Q: What does PBEsol give for ordered InSb₀.₂₅As₀.₇₅ (P-43m)?
A: The bulk elastic modulus is 51 GPa.

Task: estimate the PBE+D3(BJ) result for bcc Sb.
Answer: bulk elastic modulus 70 GPa
Measurements on Sb (trigonal, R-3m) find a bulk modulus of 40.4 GPa (single crystal, 295 K, Reuss value from single-crystal elastic constants).

Task: estimate the PET-OMat-S (machine-learned potential) result for TiWCS (P-6m2).
Answer: bulk elastic modulus 193 GPa

Q: What does GFN1-xTB (tight binding) give for W (Im-3m)?
A: The bulk elastic modulus is 285 GPa.
Experiment gives it a bulk modulus of 323 GPa (298 K).

Task: estimate the PET-OMat-S (machine-learned potential) result for ordered PbS₀.₅Se₀.₅ (R-3m).
Answer: bulk elastic modulus 48 GPa

Q: What does PBEsol give for PtSn₂ (Fm-3m) (at the lattice parameters of PtGa₂)?
A: The bulk elastic modulus is 346 GPa.

Task: estimate the PET-MAD-S 1.6 (machine-learned potential) result for Mg₂Cd₂SeTe₃ (R3m).
Answer: bulk elastic modulus 38 GPa

Q: What does CHGNet 0.3.0 (machine-learned potential) give for TiBiSc₂O₆ (R3)?
A: The bulk elastic modulus is 125 GPa.

Task: estimate the PBE result for B₃AlP₃Sb (Amm2).
Answer: bulk elastic modulus 97 GPa

Task: estimate the PET-OMat-S (machine-learned potential) result for SrTiNi₂P₂ (R3m).
Answer: bulk elastic modulus 94 GPa

Task: estimate the PBE result for NiS (Fm-3m).
Answer: bulk elastic modulus 133 GPa
Experimentally, NiS (phase not stated) has a bulk modulus of 156 GPa.

Task: estimate the PET-MAD-S 1.6 (machine-learned potential) result for galena (PbS) (Fm-3m) (R3m symmetry prior to optimization).
Answer: bulk elastic modulus 57 GPa
Experiment gives PbS (Fm-3m) a bulk modulus of 62 GPa (cubic, 293 K, polycrystal average from single-crystal data).

Q: What does PBEsol give for LiSrGaP2 (I-4m2)?
A: The bulk elastic modulus is 59 GPa.

Q: What does PET-OMat-S (machine-learned potential) give for Cu₄CoPtNi₂ (P4mm)?
A: The bulk elastic modulus is 175 GPa.

Q: What does PET-MAD-S 1.6+D3(BJ) (machine-learned potential) give for SiPCl (Ima2) (remark: doubtful: it relaxed to a cell whose proportions differ from the given one's by over 8%)?
A: The bulk elastic modulus is 15 GPa.

Q: What does PET-OMat-S (machine-learned potential) give for C15 Laves phase BaPd₂?
A: The bulk elastic modulus is 70 GPa.

Q: What does SevenNet-0 (machine-learned potential) give for Ga₂AlSb₃ (P3m1)?
A: The bulk elastic modulus is 44 GPa.

Q: What does PET-OMat-S (machine-learned potential) give for ordered PdSe₀.₇₅S₁.₂₅ (R3)?
A: The bulk elastic modulus is 86 GPa.

Task: estimate the MACE-MPA-0 (machine-learned potential) result for TaVO₄ (P-42₁m).
Answer: bulk elastic modulus 199 GPa

Task: estimate the PBEsol result for Pb₂HfTiO₆ (R3m).
Answer: bulk elastic modulus 144 GPa

Task: estimate the vdW-DF result for Na2PtH6 (Fm-3m).
Answer: bulk elastic modulus 24 GPa

Q: What does PBEsol give for Al₄NAs₃ (Pmm2)?
A: The bulk elastic modulus is 85 GPa.

Task: estimate the SevenNet-l3i5+D3(BJ) (machine-learned potential) result for HSe (P4₁2₁2).
Answer: bulk elastic modulus 23 GPa

Q: What does PET-MAD-S 1.6+D3(BJ) (machine-learned potential) give for Ca₃SSe₂ (P3m1)?
A: The bulk elastic modulus is 53 GPa.